Computed values

According to r2SCAN, MgAl2O4 (magnesium aluminum oxide) [Pnma] has a density of 3.44 g/cm³, an energy above competing phases of 89 meV/atom and a cohesive energy of 6.06 eV/atom. In the lab, MgAl2O4 (Fd-3m) shows a cohesive energy of 6.101 eV per atom. In the lab, MgAl2O4 (spinel, Fd-3m) shows a density of 3.55 g/cm³ (given as specific gravity). According to r2SCAN+rVV10, AgBi4S7 [P-3m1] has a formation energy of -0.34 eV per atom. At the r2SCAN+rVV10 level, Sc3Hg2N2 [R-3m] shows a formation energy of -1.44 eV per atom. According to HSE06, GdFeSb17As5S36 [P1] has a computed band gap of 1.89 eV. According to HSE06, SrTe2O7 [P31] has a computed band gap of 1.83 eV. According to r2SCAN, LiCu5Pt6O12 [P2/m] has a shear modulus of 45 GPa and a Young's modulus of 124 GPa. At the r2SCAN+rVV10 level, PbSbTeSeI(10-17) surface [R-3m] (remark: perhaps lowered by a distortion) shows a surface energy of 0.32 J/m². According to r2SCAN, K2MgPd3S2 [P-3m1] has a density of 3.88 g/cm³, an energy above competing phases of 220 meV/atom and a cohesive energy of 3.43 eV/atom.